Computed values

| Crystal | Space group | Case | Method | Remark | Result |
|---|---|---|---|---|---|
| CO2 adsorbed on bare Si0.5Ge0.5(100), with buckled dimers (p(2×2)) | - | coverage 0.82 per nm², intact | RPBE-D3//r2SCAN+rVV10 | the same calculation in r2SCAN+rVV10 missed its lab check; one random arrangement of the alloy | electronic adsorption energy ΔE_ads, exothermic negative -0.21 eV |
| reaction cyclo[CH(SiCl)CHCHCHCH]* → cyclo[CH(Si)CHCHCHCH]* + Cl* on Si-terminated hexagonal MoSi2(10-11) | - | - | optB88-vdW//rev-vdW-DF2 | not checked against measurements | energy of reaction with all species adsorbed separately -0.40 eV |
| an isolated pair of neutral C and Ni atoms | - | lowest electronic state found, head-on collision, by centre-of-mass energy | scalar-relativistic ωB97M-V | not checked against measurements | internuclear separation at closest approach for E = 1000 eV 0.3421 Å; internuclear separation at closest approach for E = 3000 eV 0.2119 Å |
| an extra Li atom in hydrogenated amorphous carbon (a-C:H) with 36% H | - | charge +1, mean over cells | r2SCAN+rVV10 on r2SCAN geometries | not checked against measurements; the glass is a bond-switching model | barrier for 10 Å migration out of its deepest site 1.03 eV |
| wurtzite GaN with charge-compensating vacancies on 2.08% of cation sites and 2.08% of N sites | - | stress-free, Ga47N47 cell | PBEsol | the same calculation in r2SCAN+rVV10 missed its lab check; the gap is narrow, which makes responses unsure | ordinary component of the high-frequency dielectric tensor, E ⊥ c 6.28; ε∞ parallel to c 6.27 |
| zinc-blende AlAs | F-43m | interstitial Si, charge +2, no free-carrier scattering, 1e20 defects/cm³ | PBEsol (partly with r2SCAN force constants) + T-matrix and Boltzmann transport | the same calculation in r2SCAN missed its lab check on dopants that give free carriers; the defect's scattering is probably a little low | lattice thermal conductivity at 300 K with a boundary scattering length of 20 nm 5.44 W/m·K; lattice thermal conductivity at 300 K with a boundary scattering length of 100 nm 10.1 W/m·K; lattice thermal conductivity at 300 K with a boundary scattering length of 1000 nm 17.4 W/m·K |
| pristine cobalt (0001) substrate | - | surface Co atom (bonded to 9 Co, and to S of the adsorbate; 0.1 Å above the adsorbate-free surface's top heavy atom; one of 2 alike) beside reacted MeSH (split into CH3S (on Co) and H (on Co)), coverage 1.19 per nm² | r2SCAN+rVV10 | other products may be lower | minimum Co–Co bond length 2.41 Å; largest bonded Co–Co distance 2.60 Å; r(Co_surf–S_ads) 2.18 Å |
| aqueous conversion of [ScF(H2O)5]²⁺ (octahedral, singlet) to [ScF(H2O)7]²⁺ (dodecahedral, singlet) | - | balanced by liquid water | ωB97M-V/SMD//B3LYP-D4 with no outer waters | not checked against measurements | standard free energy change ΔG° at 25 °C 29.1 kJ/mol |
| hydroxylated hexagonal La2O3(0001) (10.0 OH/nm²) | - | inhibitor layer of aniline (bound by aniline + OH* → C6H6N* + H2O), 1.20 nm² cell | rev-vdW-DF2//r2SCAN+rVV10 | r2SCAN+rVV10 missed its lab check on layers' densities and losses; sensitive to the site; the slab has a lower form | stepwise reaction energy per added molecule for a coverage increase from 0 to 0.8 molecules/nm² 0.25 eV; stepwise reaction energy per added molecule for a coverage increase from 0.8 to 1.7 molecules/nm² 0.41 eV; stepwise reaction energy per added molecule for a coverage increase from 1.7 to 2.5 molecules/nm² 0.34 eV |
| In-Ga-Zn oxide (amorphous, 5:1:3 metal atomic ratio) | - | In atom (bonded to 5 O; 3.57 Å from the defect) at an O vacancy (charge 0; the missing O was bonded to 3 In and 1 Zn; nearest metals In at 1.7 Å, In at 1.8 Å, In at 2.7 Å, Zn at 2.7 Å and In at 3.6 Å) | r2SCAN | not checked against measurements; a learned potential made the glass; with the core hole its sign may differ | initial-state In 1s binding energy relative to the average for indium in the defect-free film 0.20 eV; In 1s binding energy shift in the initial-state approximation, relative to the same atom without the defect -0.01 eV |
| polar orthorhombic (Pca21) HfO2 with Gd on 12.5% of the cation sites, Ge on 6.25% of the cation sites and compensating vacancies on 3.12% of the O sites | - | stress-free, one quasi-random Hf26Gd4Ge2O62 cell, uniform polarization reversal with oxygen crossing the cation planes, through Pbcm | HSE06 on r2SCAN+rVV10 geometries | not checked against measurements; includes an atom's hop to another site | polarization reversal barrier 202.9 meV per formula unit |
| amorphous In-Ga-Zn oxide (In:Ga:Zn = 1:1:4) | - | O atom (bonded to 2 Ga and 1 Zn at 1.83 to 1.96 Å), defect-free, quenched sample 2 | r2SCAN with semicore states | such values missed their lab check; a learned potential made the glass | electric quadrupole coupling constant C_Q of the O-17 nucleus 4.88 MHz |
| adsorbed BC on the Si-terminated (011) surface of MnP-type RhSi (axis convention b < a < c) | - | - | RPBE//rev-vdW-DF2 | the same calculation in rev-vdW-DF2 missed its lab check | formation energy (gas-phase references: BH3, CH4, H2) 2.40 eV |
| Si(CH3)(OCH(CH2N(CH3)2)(CH3)) adsorbed on Ni(111) | - | - | RPBE//rev-vdW-DF2 | the same calculation in rev-vdW-DF2 missed its lab check | formation energy, gas references CH4, SiH4, H2O, NH3 and H2 5.26 eV |
| WSi2 | - | [1-10]-oriented step edge on the (110) face, C11b structure, unreconstructed, one layer high, from the vicinal (3 3 -2) surface with terraces 11.7 Å wide, second lowest-energy edge termination in PBEsol at midway chemical potentials, whose least coordinated atom is Si with 5 neighbours, stoichiometric | LDA on rescaled PBEsol geometries | the same calculation in r2SCAN+rVV10 missed its lab check; the unreconstructed terrace may be unstable against steps | E_step per period along the step 636 meV; step energy per unit length 140.8 meV/Å |
| Lu-doped wurtzite Ga0.75Sc0.25N with Lu on 2.08% of cation sites | - | stress-free, one quasi-random Ga35Sc12LuN48 cell, single domain | LDA | the same calculation in r2SCAN+rVV10 missed its lab check | piezoelectric tensor component d33 10.4 pm/V; piezoelectric tensor component d31 -4.2 pm/V; piezoelectric tensor component d15 -3.8 pm/V; piezoelectric strain coefficient d33,f of a laterally clamped film, along c 6.32 pm/V |